Calculations on a dangling bond on a Si atom bonded to three N, with H added, near the interface of Si3N4 on GaN(1-100) (5.0 Å into the a-Si3N4 from interface 2) with r2SCAN meta-GGA (remark: one site in one model; a lower structure may be missing; a form with H as a separate proton is probably lower; not checked against measurements) yield a passivation reaction energy relative to H2 molecules, with the Fermi level at GaN midgap (negative if exothermic) of 0.27 eV.
With r2SCAN meta-GGA, we obtain for substitutional Pt on the Si site with added H near the SiO2/Si(001) interface (3.6 Å from interface 1 on the Si side) (remark: one site in one model; not checked against measurements) a passivation reaction energy ΔE_r (products minus reactants, H2 molecules as the atom reservoir, E_F at mid-gap of Si) of 0.03 eV.